We ran HSE06 on r2SCAN geometries on an O atom (bonded to 2 In and 2 Zn; 2.45 Å from the defect) at an O vacancy (charge +2; the missing O was bonded to 3 In and 1 Zn; nearest metals In at 2.3 Å, In at 2.3 Å, In at 2.4 Å, Zn at 2.8 Å and Zn at 3.3 Å) in amorphous InGaZnO_x (In/Ga/Zn molar ratio 2/1/3) (remark: such values missed their lab check; a learned potential made the glass) and found that its ¹⁷O quadrupole coupling C_Q (eQV_zz/h) is -3.28 MHz.
We ran PBEsol on vacancy-compensated, anion-doped Pca2₁ HfO2 with N on 3.12% of anion sites and 1.56% of O sites empty ((111) film at -2% biaxial strain (Hf32O61N2 cell), homogeneous polar-to-reversed-polar path via tetragonal symmetry) (remark: the same calculation in r2SCAN+rVV10 missed its lab check; the tetragonal structure is distorted; real films switch at far lower fields) and found that its intrinsic switching field from the maximum slope of the energy path, forward is 13.9 MV/cm and its E_c,int from the path's maximum slope, backward direction is 9.0 MV/cm.
When Ir interstitial in a-La2Si2O7 (in charge state +2, E_F = (E_VBM + E_CBM)/2, averaged over the most favourable site per cell) is calculated with r2SCAN+rVV10 on r2SCAN geometries (remark: not checked against measurements; a learned potential made the glass), the solution energy relative to bulk Ir is 3.40 eV and the formation energy with μ_Ir set to the energy of an isolated Ir atom is -4.18 eV.
We ran r2SCAN ΔSCF on r2SCAN+rVV10 geometries on a Cl atom (bonded to Al, and to Hf of the surface; one of 2 alike) of intact adsorbed AlCl3 on bare (-111) surface of monoclinic HfO2 (adsorbed at a surface density of 0.76 × 10¹⁴ per cm²) (remark: its lab check passed, but had no case like this) and found that its Cl 2p3/2 core-level binding energy (CLBE, from the surface's pre-adsorption vacuum level, aligned to one measured peak) is 204.55 eV.
When Li on Ge's site in zinc-blende GeSi (F-43m) (with the pure elements as reservoirs) is calculated with HSE06 (remark: not checked against measurements), the formation energy in the +1 charge state with the Fermi level at the valence band maximum is 2.93 eV.
We ran r2SCAN+rVV10 on polar orthorhombic (Pca21) Hf0.75Zr0.25O2 with Ga on 12.5% of the cation sites and compensating vacancies on 3.12% of the O sites (stress-free, one quasi-random Hf21Zr7Ga4O62 cell) and found that its effective coordination number around O is 3.2 and its average bond length l_av of O is 2.098 Å.
We ran r2SCAN ΔSCF on r2SCAN+rVV10 geometries on an N atom (bonded to 2 C and Si, and to Al of the surface; N-C 1.49 Å, N-Si 1.79 Å, N-surface Al 2.22 Å) of intact adsorbed SiMe2(NMe2)2 on amorphous Al2O3 with a surface fluorine density of 7.2 nm⁻² (adsorbed at a surface density of 0.90 × 10¹⁴ per cm²) (remark: its lab check passed, but had no case like this; one small patch, and a learned potential made the glass; the surface is metastable, as it has a lower form) and found that its N 1s core-level binding energy (CLBE, from the surface's pre-adsorption vacuum level, aligned to one measured peak) is 406.28 eV.
We ran PBEsol on r2SCAN geometries on Si on Al's site in Mo3Al (Pm-3n) (rich limits set by the pure elements or spontaneous vacancies, ignoring other compounds) (remark: not checked against measurements) and found that its solution energy of Si under Mo-rich conditions, relative to bulk Si is -1.48 eV and its solution energy of Si under Al-rich conditions, relative to bulk Si is -0.53 eV.